Computed values

With DFT (LDA), we obtain for Mg$_{2}$CuIn (Cmmm) (remark: without LO-TO splitting) a highest Γ-point phonon frequency of 328 1/cm.
With rVV10, we obtain for ordered Hg$_{0.5}$Cd$_{0.5}$Te (P3m1) (remark: without LO-TO splitting) a highest Γ-point phonon frequency of 146 1/cm.
With SevenNet-0 (machine-learned potential), we obtain for ordered CuIn$_{0.5}$Ga$_{0.5}$Se$_{1.5}$S$_{0.5}$ (P1) (remark: without LO-TO splitting) a highest Γ-point phonon frequency of 279 1/cm.
With PET-OMat-S (machine-learned potential), we obtain for ordered Mg$_{0.25}$Cd$_{0.5}$Hg$_{0.25}$Te (Pm) (at a pressure of 4 GPa) (remark: without LO-TO splitting) a highest Γ-point phonon frequency of 274 1/cm.